Simulation summary

PBEsol (partly with r2SCAN force constants) + T-matrix and Boltzmann transport gives a zirconium substitutional on silicon in 3C-SiC in F4̄3m (neutral defects, 1 × 10²⁰ cm⁻³, 300 K, RTA) (remark: the same calculation in r2SCAN missed its lab check; may not be converged in the phonon mesh; from a small supercell, whose images affect the defect strongly) a vibrational frequency below which modes carry 50% of the phonon heat flux of 2.6 THz and a mean free path below which phonons carry 50% of the heat of 710 nm.